Compound, System, Theory, Remark, Thermodynamic threshold (T = 0 K) [eV]
dissociative electron attachment to gas-phase CHF2Br yielding H⁻ and CF2Br, -, CCSD(T)//ωB97X-D3(BJ), not checked against measurements, 3.56
gas-phase dissociative electron attachment e⁻ + Zn(iPr)2 → Zn(iPr)⁻ + iPr, -, B2GP-PLYP-D3(BJ)//ωB97X-D3(BJ), not checked against measurements, 1.72
the gas-phase dissociative electron attachment e⁻ + ZrCl3Br → ZrCl2Br + Cl⁻, -, ωB97M-V//ωB97X-D3(BJ), not checked against measurements, 1.26
gas-phase ion-pair formation e⁻ + Pd(PMe3) → Pd⁻ + PMe3⁺ + e⁻, -, PBE0-D3(BJ)//ωB97X-D3(BJ), not checked against measurements, 9.11
the gas-phase dissociative electron attachment e⁻ + HfClBr → HfBr + Cl⁻, -, r2SCAN-D4//ωB97X-D3(BJ), not checked against measurements, 1.86
gas-phase ion-pair formation e⁻ + SiF3(dmae) → SiF3⁻ + dmae⁺ (rearranged) + e⁻, dmae: 2-dimethylaminoethoxo, B2GP-PLYP-D3(BJ)//ωB97X-D3(BJ), not checked against measurements, 8.04
gas-phase ion-pair formation e⁻ + AlMe(NMe3) → Al(NMe3)⁺ + CH3⁻ + e⁻, -, CCSD(T)//ωB97X-D3(BJ), not checked against measurements, 7.55
the gas-phase dissociative ionization e⁻ + RuI(CO)4 → Ru(CO)4⁺ + I + 2 e⁻, -, r2SCAN-D4//ωB97X-D3(BJ), not checked against measurements, 9.70